Cu2In2O5(001) surface (#33), terminated by O over In by r2SCAN meta-GGA → average surface energy 1.26 J m⁻², average of the principal surface stresses (mean of both faces, tension positive) 0.7 N/m
rhombohedral Co17Y2(01-12) surface, terminated by 2 Co over YCo and, on the other side, terminated by YCo over 2 Co by r2SCAN meta-GGA → average surface energy 2.22 J m⁻², average of the principal surface stresses (mean of both faces, tension positive) 1.4 N/m